Computed values

With DFT-LDA, we obtain for Ga2AlPSb2 (P3m1) (remark: doubtful: it includes the strain energy of another functional's geometry) a formation enthalpy of -0.15 eV/atom.